## Mo (Im$\bar{3}$m, cubic), substitutional-interstitial Si-N pair (Si on the Mo site), 108-site supercell, 1.76 Å apart, sharing no host neighbours, N beside 5 Mo
r2SCAN results
change in relaxation volume upon pair formation: -2.4 Å3
maximum displacement d$_{max}$ of the host atoms: 0.21 Å
Bader charge on Si: 0.36 e
d$_{min}$(Si-Mo): 2.55 Å
distance of the silicon atom from its nominal lattice position: 0.40 Å
Bader charge on N: -1.83 e